{"compound": "Ti2VS2Se4", "space_group": "No. 156", "system": "uniaxially strained by -0.75% along [1-100]", "method": "LDA", "mean density of states in a window of roughly ±0.2 eV centred on EF [states/eV per atom]": 0.419, "spin polarization near the Fermi level [%]": 6.92, "largest atomic spin magnetic moment [Bohr magnetons]": 0.771}
{"compound": "ordered Cd3As1.5Sb0.5", "space_group": "No. 166", "method": "LDA", "mean density of states in a window of roughly ±0.2 eV centred on EF [states/eV per atom]": 0.311}
{"compound": "HfV intermetallic", "space_group": "No. 187", "method": "r2SCAN", "mean density of states in a window of roughly ±0.2 eV centred on EF [states/eV per atom]": 1.147, "mean Fermi velocity ⟨vF⟩ [10⁵ m/s]": 2.499, "spin polarization near the Fermi level [%]": 45.81, "largest atomic spin magnetic moment [Bohr magnetons]": 1.403}
{"compound": "WAlN2 (tungsten aluminum nitride)", "space_group": "No. 156", "method": "r2SCAN", "mean density of states in a window of roughly ±0.2 eV centred on EF [states/eV per atom]": 0.668, "mean Fermi velocity ⟨vF⟩ [10⁵ m/s]": 2.374}
{"compound": "WZrS4 (tungsten zirconium sulfide)", "system": "2D form, fixed WMoS4 cell", "method": "PBE", "mean density of states in a window of roughly ±0.2 eV centred on EF [states/eV per atom]": 0.516}
{"compound": "CuGaO2 (copper gallium oxide)", "space_group": "No. 36", "method": "PBE", "mean density of states in a window of roughly ±0.2 eV centred on EF [states/eV per atom]": 0.380}
{"compound": "MnFe2CoGe2 (manganese iron cobalt germanide)", "space_group": "No. 156", "method": "PBEsol", "mean density of states in a window of roughly ±0.2 eV centred on EF [states/eV per atom]": 0.630, "spin polarization near the Fermi level [%]": 72.24, "largest atomic spin magnetic moment [Bohr magnetons]": 2.680}
{"compound": "AgNi2Al intermetallic", "space_group": "No. 216", "system": "pressure: 6 GPa", "method": "LAK", "mean density of states in a window of roughly ±0.2 eV centred on EF [states/eV per atom]": 0.572, "mean Fermi velocity ⟨vF⟩ [10⁵ m/s]": 5.739}